{"compound": "H₃O⁺-assisted cleavage of the In–N bond by HF in water for the In(OH)F(H₂O)-NHIn(OH)₂(H₂O) cluster model of InN", "system": "3 more waters included explicitly, 1 mol dm⁻³ etchant with its components already associated, metal first takes up the new ligand", "method": "r²SCAN-D4/SMD//B3LYP-D4", "remark": "this method missed its lab check; the metal has fewer neighbors than in many solids, so may react far more easily than its film; the metal may hold too few waters; ωB97M-V's barriers on metals are below measured ones; forms with a further bridge, which can be much lower, were left out", "Δ‡G at 25 °C (greatest increase from the reactants or any preceding local minimum) [kJ mol⁻¹]": 79.4, "decadic logarithm of the Eyring–Polanyi rate per bond in s⁻¹ at 25 °C with the pre-formed etchant complex at 1 mol dm⁻³": -1.1}
{"compound": "aqueous cleavage of the In-O bond of In(OH)2(H2O)-OZn(OH)(H2O)2 (a cluster model of an oxide of In, Ga, Zn or Sn, such as IGZO or ITO) by HF with H3O⁺", "system": "3 more waters included explicitly, 1 mol dm⁻³ etchant with its components already associated, metal first takes up the new ligand", "method": "LC-ωPBE-D3(BJ)/SMD//B3LYP-D4", "remark": "this method missed its lab check; the metal has fewer neighbors than in many solids, so may react far more easily than its film; the metal may hold too few waters; ωB97M-V's barriers on metals are below measured ones; forms with a further bridge, which can be much lower, were left out", "Δ‡G at 25 °C (greatest increase from the reactants or any preceding local minimum) [kJ mol⁻¹]": 42.8, "decadic logarithm of the Eyring–Polanyi rate per bond in s⁻¹ at 25 °C with the pre-formed etchant complex at 1 mol dm⁻³": 5.3}
{"compound": "the aqueous cleavage of the Si-C bond of SiF3-CH(SiH3)2 (a cluster model of SiC or SiCO) by water", "system": "3 further explicit waters, in pure water, a second alternative to the lowest path found, associative path", "method": "r²SCAN-D4/SMD//B3LYP-D4", "remark": "this method missed its lab check", "Δ‡G at 25 °C (greatest increase from the reactants or any preceding local minimum) [kJ mol⁻¹]": 144.9}
{"compound": "the aqueous cleavage of the Si-H bond of Si(SiH3)(CH3)(OH)-H (a cluster model of silicon with carbon) by F⁻", "system": "3 further explicit waters, etchant at 1 mol/L, an alternative to the lowest path found, associative path", "method": "ωB97M-V/SMD//B3LYP-D4", "remark": "this method missed its lab check", "Δ‡G at 25 °C (greatest increase from the reactants or any preceding local minimum) [kJ mol⁻¹]": 87.2}
{"compound": "reaction in which H₂O₂ in water oxidizes the indium–antimony bond of the InSb model cluster InCl₂(H₂O)-SbH₂", "system": "explicit solvation by 3 extra waters, 1 molar etchant, oxidation in more than one elementary step", "method": "ωB97M-V/C-PCM//B3LYP-D4", "remark": "this method missed its lab check; B3LYP-D4 and ωB97M-V disagree, so the saddle may be misplaced; probably too high, as this functional overestimates saddles with a long O-O bond; the metal has fewer neighbors than in many solids, so may react far more easily than its film; the metal may hold too few waters; ωB97M-V's barriers on metals are below measured ones", "Δ‡G at 25 °C (greatest increase from the reactants or any preceding local minimum) [kJ mol⁻¹]": 118.5, "log10 of the pseudo-first-order Eyring rate constant per bond in s⁻¹ at 25 °C and 1 mol/L etchant": -8.0}
{"compound": "aqueous cleavage of the Si-As bond of SiH2(OH)-AsH2 (a cluster model of arsenic-doped silicon) by OH⁻", "system": "explicit solvation by 3 further H2O, 1 mol dm⁻³ etchant, by an associative mechanism", "method": "r²SCAN-D4/SMD//B3LYP-D4", "remark": "this method missed its lab check", "Δ‡G at 25 °C (greatest increase from the reactants or any preceding local minimum) [kJ mol⁻¹]": 53.5, "log10 of the pseudo-first-order Eyring rate constant per bond in s⁻¹ at 25 °C and 1 mol/L etchant": 3.4}
{"compound": "F⁻-induced Si–Si bond scission in the silicon model cluster Si(SiH₃)₂(OH)–SiH₃ in water", "system": "explicit solvation by 6 further H2O, 1 mol dm⁻³ etchant, by an associative mechanism", "method": "r²SCAN-D4/SMD//B3LYP-D4", "remark": "this method missed its lab check; rough, as its top isn't a saddle", "Δ‡G at 25 °C (greatest increase from the reactants or any preceding local minimum) [kJ mol⁻¹]": 67.2, "log10 of the pseudo-first-order Eyring rate constant per bond in s⁻¹ at 25 °C and 1 mol/L etchant": 1.0}
{"compound": "the aqueous cleavage of the Si-Si bond of Si(OH)F2-SiH3 (a cluster model of silicon) by OH⁻", "system": "3 further explicit waters, etchant at 1 mol/L, associative path", "method": "ωB97M-V/SMD//B3LYP-D4", "remark": "this method missed its lab check", "Δ‡G at 25 °C (greatest increase from the reactants or any preceding local minimum) [kJ mol⁻¹]": 50.5, "log10 of the pseudo-first-order Eyring rate constant per bond in s⁻¹ at 25 °C and 1 mol/L etchant": 3.9, "log10 k_Eyring (second order, per bond, k in L mol⁻¹ s⁻¹, dilute limit, 25 °C)": 9.5}
{"compound": "the aqueous oxidation of the Ge-Si bond of Ge(SiH3)(OH)2-SiH3 (a cluster model of SiGe) by Br2", "system": "3 further explicit waters, etchant at 1 mol/L, one-step oxidation", "method": "PBE0-D3(BJ)/SMD//B3LYP-D4", "remark": "this method missed its lab check; ωB97M-V's barriers for Ge and SiGe are far above those from measured etch rates", "Δ‡G at 25 °C (greatest increase from the reactants or any preceding local minimum) [kJ mol⁻¹]": 59.8, "log10 of the pseudo-first-order Eyring rate constant per bond in s⁻¹ at 25 °C and 1 mol/L etchant": 2.3}
{"compound": "Si–H bond cleavage in SiH₂(SiH₃)-H (Si cluster model) by H2O in aqueous solution", "system": "microsolvated by 3 additional waters, in pure water, direct adduct-free channel", "method": "ωB97M-V/SMD//B3LYP-D4", "remark": "this method missed its lab check", "Δ‡G at 25 °C (greatest increase from the reactants or any preceding local minimum) [kJ mol⁻¹]": 129.6, "lg(k/s⁻¹) per bond from Eyring theory in pure H2O at 25 °C": -9.9}
{"compound": "Si–O bond cleavage in the borosilicate glass cluster model Si(OH)₃–OB(OH)₃⁻ by aqueous OH⁻", "system": "explicit solvation by 3 further H2O, 1 mol dm⁻³ etchant, by an associative mechanism", "method": "LC-ωPBE-D3(BJ)/SMD//B3LYP-D4", "remark": "this method missed its lab check; continuum solvation is poor at so high a charge", "Δ‡G at 25 °C (greatest increase from the reactants or any preceding local minimum) [kJ mol⁻¹]": 69.6, "log10 of the pseudo-first-order Eyring rate constant per bond in s⁻¹ at 25 °C and 1 mol/L etchant": 0.6}
{"compound": "Si–N bond cleavage by F⁻ in the silicon nitride cluster model Si(OH)₃-N(SiH₃)₂ in aqueous solution", "system": "3 additional explicit H₂O, etchant at 1 mol L⁻¹, alternative pathway (associative) rather than the lowest found", "method": "LC-ωPBE-D3(BJ)/SMD//B3LYP-D4", "remark": "this method missed its lab check; ωB97M-V's Si-N barriers are far below those from measured etch rates", "Δ‡G at 25 °C (greatest increase from the reactants or any preceding local minimum) [kJ mol⁻¹]": 90.6}
{"compound": "the aqueous cleavage of the Si-N bond of Si(OH)3-N(SiH3)2 (a cluster model of silicon nitride) by HF with H3PO4", "system": "3 further explicit waters, etchant at 1 mol/L, its parts already together, an alternative to the lowest path found, associative path", "method": "ωB97M-V/SMD//B3LYP-D4", "remark": "this method missed its lab check; ωB97M-V's Si-N barriers are far below those from measured etch rates", "Δ‡G at 25 °C (greatest increase from the reactants or any preceding local minimum) [kJ mol⁻¹]": 65.8}
{"compound": "aqueous cleavage of the Si-O bond of Si(OH)3-OB(OH)3⁻ (a cluster model of borosilicate glass) by F⁻", "system": "3 additional explicit H₂O, etchant at 1 mol L⁻¹, alternative pathway (associative) rather than the lowest found", "method": "LC-ωPBE-D3(BJ)/SMD//B3LYP-D4", "remark": "this method missed its lab check; continuum solvation is poor at so high a charge", "Δ‡G at 25 °C (greatest increase from the reactants or any preceding local minimum) [kJ mol⁻¹]": 93.5}
{"compound": "aqueous MoO₂(OH)-OMoO₂OH + H₂SO₄ reaction (Mo–O cleavage, MoO₃ cluster model)", "system": "3 more waters included explicitly, 1 mol dm⁻³ etchant with its components already associated, metal first takes up the new ligand", "method": "r²SCAN-D4/SMD//B3LYP-D4", "remark": "this method missed its lab check; rough, as its top isn't a saddle; the metal has fewer neighbors than in many solids, so may react far more easily than its film; the metal may hold too few waters; ωB97M-V's barriers on metals are below measured ones; forms with a further bridge, which can be much lower, were left out", "Δ‡G at 25 °C (greatest increase from the reactants or any preceding local minimum) [kJ mol⁻¹]": 41.9, "decadic logarithm of the Eyring–Polanyi rate per bond in s⁻¹ at 25 °C with the pre-formed etchant complex at 1 mol dm⁻³": 5.5}
{"compound": "aqueous cleavage of the Si-Si bond of Si(SiH3)(CH3)(OH)-SiH3 (a cluster model of silicon with carbon) by OH⁻", "system": "1 M etchant, 3 more waters treated explicitly, direct channel with no intermediate adduct, distinct from the lowest-lying path found", "method": "DLPNO-CCSD(T)/CBS//B3LYP-D4 plus ωB97M-V/SMD solvation", "remark": "this method missed its lab check", "Δ‡G at 25 °C (greatest increase from the reactants or any preceding local minimum) [kJ mol⁻¹]": 76.5}
{"compound": "breaking of the Si-N bond of the SiN_x model cluster SiF₃-NHSiH₃ by the HF/H₃O⁺ pair in water", "system": "with 3 extra water molecules treated explicitly, 1 mol L⁻¹ preassembled etchant, via an associative pathway", "method": "PBE0-D3(BJ)/SMD//B3LYP-D4", "remark": "this method missed its lab check; rough, as its top isn't a saddle; ωB97M-V's Si-N barriers are far below those from measured etch rates", "activation free energy at 25 °C (largest rise from the reactants or any earlier minimum, on or off the pathway) [kJ mol⁻¹]": 54.5, "decadic logarithm of the Eyring–Polanyi rate per bond in s⁻¹ at 25 °C with the pre-formed etchant complex at 1 mol dm⁻³": 3.2}
{"compound": "Si-N cleavage reaction in silicon nitride wet etching by aqueous H₂F₃⁻ (model cluster SiF₃-NHSiH₃)", "system": "3 additional explicit H₂O, etchant at 1 mol L⁻¹, alternative pathway (associative) rather than the lowest found", "method": "r²SCAN-D4/SMD//B3LYP-D4", "remark": "this method missed its lab check; ωB97M-V's Si-N barriers are far below those from measured etch rates", "Δ‡G at 25 °C (greatest increase from the reactants or any preceding local minimum) [kJ mol⁻¹]": 37.7}
{"compound": "the aqueous oxidation of the Si-Si bond of Si(SiH3)(OH)2-SiH3 (a cluster model of silicon) by H2SO5", "system": "3 further explicit waters, etchant at 1 mol/L, its parts already together, one-step oxidation", "method": "PBE0-D3(BJ)/SMD//B3LYP-D4", "remark": "this method missed its lab check; B3LYP-D4 and ωB97M-V disagree, so the saddle may be misplaced", "Δ‡G at 25 °C (greatest increase from the reactants or any preceding local minimum) [kJ mol⁻¹]": 97.5, "decadic logarithm of the Eyring–Polanyi rate per bond in s⁻¹ at 25 °C with the pre-formed etchant complex at 1 mol dm⁻³": -4.3}
{"compound": "Si–H scission in Si native oxide by H₃PO₄(aq) (cluster model: Si(OSiH₃)₃-H)", "system": "explicit solvation by 3 further H2O, 1 mol dm⁻³ etchant, by an associative mechanism", "method": "ωB97M-V/SMD//B3LYP-D4", "remark": "this method missed its lab check", "Δ‡G at 25 °C (greatest increase from the reactants or any preceding local minimum) [kJ mol⁻¹]": 113.4, "log10 of the pseudo-first-order Eyring rate constant per bond in s⁻¹ at 25 °C and 1 mol/L etchant": -7.1, "log10 k_Eyring (second order, per bond, k in L mol⁻¹ s⁻¹, dilute limit, 25 °C)": -7.1}
{"compound": "the aqueous cleavage of the Si-O bond of SiF3-OSi(OH)3 (a cluster model of SiO2) by acid hydrolysis with H3O⁺", "system": "3 further explicit waters, etchant at 1 mol/L, associative path", "method": "ωB97M-V/SMD//B3LYP-D4", "remark": "this method missed its lab check; probably too high, as the hydronium must stay beside the bond", "Δ‡G at 25 °C (greatest increase from the reactants or any preceding local minimum) [kJ mol⁻¹]": 67.8, "log10 of the pseudo-first-order Eyring rate constant per bond in s⁻¹ at 25 °C and 1 mol/L etchant": 0.9, "log10 k_Eyring (second order, per bond, k in L mol⁻¹ s⁻¹, dilute limit, 25 °C)": 0.9}
{"compound": "Si-Ge bond oxidation by H₂O₂(aq) (SiGe under native oxide, cluster model Si(OSiH₃)₂(GeH₃)-GeH₃)", "system": "explicit solvation by 3 extra waters, 1 molar etchant, oxidation in more than one elementary step", "method": "PBE0-D3(BJ)/SMD//B3LYP-D4", "remark": "this method missed its lab check; ωB97M-V's barriers for Ge and SiGe are far above those from measured etch rates", "Δ‡G at 25 °C (greatest increase from the reactants or any preceding local minimum) [kJ mol⁻¹]": 88.3, "log10 of the pseudo-first-order Eyring rate constant per bond in s⁻¹ at 25 °C and 1 mol/L etchant": -2.7}
{"compound": "Si-N bond scission by aqueous NH₃ in Si(OH)₃-NHSiH₃ (a model cluster for Si3N4)", "system": "3 additional explicit H₂O, etchant at 1 mol L⁻¹, alternative pathway (associative) rather than the lowest found", "method": "DLPNO-CCSD(T)/CBS//B3LYP-D4 plus ωB97M-V/SMD solvation", "remark": "this method missed its lab check; ωB97M-V's Si-N barriers are far below those from measured etch rates", "Δ‡G at 25 °C (greatest increase from the reactants or any preceding local minimum) [kJ mol⁻¹]": 90.0}
{"compound": "Si-C bond-breaking step in wet etching of low-k OSG (modeled by the SiF₃-CH₃ cluster) by aqueous F⁻", "system": "3 additional explicit H₂O, etchant at 1 mol L⁻¹, alternative pathway (associative) rather than the lowest found", "method": "DLPNO-CCSD(T)/CBS//B3LYP-D4 plus ωB97M-V/SMD solvation", "remark": "this method missed its lab check; rough, as a constrained structure stands in for a saddle", "Δ‡G at 25 °C (greatest increase from the reactants or any preceding local minimum) [kJ mol⁻¹]": 135.8}
{"compound": "neutral Si–N hydrolysis of Si(NH₂)(OH)₂-NH₂ (Si3N4 cluster model) in water", "system": "+3 explicit H2O, pure H2O, associative, not the lowest path found", "method": "DLPNO-CCSD(T)/CBS//B3LYP-D4 plus ωB97M-V/SMD solvation", "remark": "this method missed its lab check; ωB97M-V's Si-N barriers are far below those from measured etch rates", "Δ‡G at 25 °C (greatest increase from the reactants or any preceding local minimum) [kJ mol⁻¹]": 69.2}
{"compound": "the aqueous cleavage of the Ge-H bond of GeH(GeH3)2-H (a cluster model of germanium) by water", "system": "1 further explicit water, in pure water, direct path with no adduct", "method": "r²SCAN-D4/SMD//B3LYP-D4", "remark": "this method missed its lab check; ωB97M-V's barriers for Ge and SiGe are far above those from measured etch rates", "Δ‡G at 25 °C (greatest increase from the reactants or any preceding local minimum) [kJ mol⁻¹]": 202.0, "lg(k/s⁻¹) per bond from Eyring theory in pure H2O at 25 °C": -22.6}
{"compound": "aqueous Si-O scission with F⁻ as the etching species (Si(OH)₃-OSiH₃ cluster for SiO₂)", "system": "explicit solvation by 3 further H2O, 1 mol dm⁻³ etchant, by an associative mechanism", "method": "r²SCAN-D4/SMD//B3LYP-D4", "remark": "this method missed its lab check", "Δ‡G at 25 °C (greatest increase from the reactants or any preceding local minimum) [kJ mol⁻¹]": 48.9, "log10 of the pseudo-first-order Eyring rate constant per bond in s⁻¹ at 25 °C and 1 mol/L etchant": 4.2}
{"compound": "the aqueous cleavage of the Al-O bond of [Al(OH)3-OSi(OH)3]⁻ (a cluster model of a silicate of Al) by HF2⁻", "system": "3 further explicit waters, etchant at 1 mol/L, a path on which the metal first binds the new group", "method": "LC-ωPBE-D3(BJ)/SMD//B3LYP-D4", "remark": "this method missed its lab check; continuum solvation is poor at so high a charge; the metal has fewer neighbors than in many solids, so may react far more easily than its film; the metal may hold too few waters; ωB97M-V's barriers on metals are below measured ones; forms with a further bridge, which can be much lower, were left out", "Δ‡G at 25 °C (greatest increase from the reactants or any preceding local minimum) [kJ mol⁻¹]": 45.4, "log10 of the pseudo-first-order Eyring rate constant per bond in s⁻¹ at 25 °C and 1 mol/L etchant": 4.8}
{"compound": "reaction in which H₂O₂ oxidizes the Si-Si bond of the silicon model cluster SiH₂(OH)-SiH₂OH in water", "system": "explicit solvation by 3 extra waters, 1 molar etchant, oxidation in more than one elementary step", "method": "LC-ωPBE-D3(BJ)/SMD//B3LYP-D4", "remark": "this method missed its lab check", "Δ‡G at 25 °C (greatest increase from the reactants or any preceding local minimum) [kJ mol⁻¹]": 110.7, "log10 of the pseudo-first-order Eyring rate constant per bond in s⁻¹ at 25 °C and 1 mol/L etchant": -6.6}
{"compound": "aqueous Ge–Ge bond scission in the Ge model cluster Ge(GeH₃)₂(OH)–GeH₃ by HF", "system": "1 M etchant, +3 explicit H2O, direct reaction, no adduct formed", "method": "PBE0-D3(BJ)/SMD//B3LYP-D4", "remark": "this method missed its lab check; ωB97M-V's barriers for Ge and SiGe are far above those from measured etch rates", "Δ‡G at 25 °C (greatest increase from the reactants or any preceding local minimum) [kJ mol⁻¹]": 137.6, "log10 of the pseudo-first-order Eyring rate constant per bond in s⁻¹ at 25 °C and 1 mol/L etchant": -11.3}
{"compound": "aqueous cleavage of the Hf-O bond of Hf(OH)3-OTi(OH)3 (a cluster model of doped or mixed HfO2) by H2O2 (keeping its O-O bond)", "system": "3 extra explicit H2O, [etchant] = 1 M, incoming ligand coordinates to the metal first", "method": "PBE0-D3(BJ)/SMD//B3LYP-D4", "remark": "this method missed its lab check; the metal has fewer neighbors than in many solids, so may react far more easily than its film; the metal may hold too few waters; ωB97M-V's barriers on metals are below measured ones; forms with a further bridge, which can be much lower, were left out", "activation free energy at 25 °C (largest rise from the reactants or any earlier minimum, on or off the pathway) [kJ mol⁻¹]": 63.3, "log10 of the pseudo-first-order Eyring rate constant per bond in s⁻¹ at 25 °C and 1 mol/L etchant": 1.7}
{"compound": "H₂SO₄-assisted Si-O hydrolysis step in aqueous etching of SiO₂ (modeled by the Si(OH)₂F-OSiH₃ cluster)", "system": "with 3 extra water molecules treated explicitly, 1 mol L⁻¹ preassembled etchant, via an associative pathway", "method": "ωB97M-V/C-PCM//B3LYP-D4", "remark": "this method missed its lab check", "Δ‡G at 25 °C (greatest increase from the reactants or any preceding local minimum) [kJ mol⁻¹]": 71.2, "decadic logarithm of the Eyring–Polanyi rate per bond in s⁻¹ at 25 °C with the pre-formed etchant complex at 1 mol dm⁻³": 0.3}